{"compound": "CuAg3Au2", "space_group": "P-1", "method": "r²SCAN", "mean Bader charge (Cu) [e]": 0.27, "mean Bader charge (Ag) [e]": 0.10, "mean Bader charge (Au) [e]": -0.29}
{"compound": "scandium tin selenide (Sc2SnSe4)", "space_group": "C2/m, monoclinic", "method": "r2SCAN+rVV10", "calculated least direct gap [eV]": 0.93, "calculated band gap with spin-orbit coupling [eV]": 0.27}